Zr2TiI6 (P2_1/m) by r2SCAN+rVV10 -> theoretical smallest direct band-gap energy Eg,dir 0.33 eV
BaCuSi2O6 (P4/mmm) by r2SCAN+rVV10 -> mass per unit volume 4.18 g cm⁻³, cohesive energy per atom 6.02 eV per atom
Pd6Sn2As (P-62m) by r²SCAN -> magnetic moment 0.00 μ_B/atom
Li7Sn (Pm-3) by r²SCAN -> mass per unit volume 1.80 g cm⁻³, cohesive energy per atom 1.96 eV per atom, DOS at the Fermi level 0.41 per eV per atom
Sr2MnGaO5 (Ima2) by r²SCAN -> magnetic moment 0.00 μ_B/atom
Sr2CrOsO6 (P4/mcc) by r2SCAN+U -> weak ferromagnetic magnetization μ_0M 16.7 mT
Na3Y3C2Cl4 (P-3m1) by r²SCAN -> mass per unit volume 3.49 g cm⁻³, energy relative to the most stable decomposition products -11 meV per atom, cohesive energy per atom 4.58 eV per atom
Co2Si2O7 (P-31m) by r²SCAN -> average volume per atom 11.1 Å³/atom
O3-sodium cobalt oxide, NM calculation by r²SCAN -> average volume per atom 9.3 Å³/atom
MnBe4Al (F-43m) by r²SCAN -> magnetic moment 0.00 μ_B/atom
Eu3V2O7 (I4/mmm) by r²SCAN -> ΔHf -3.11 eV per atom
Na2ZnF4 (Pbam) by HSE06 -> theoretical smallest direct band-gap energy Eg,dir 7.10 eV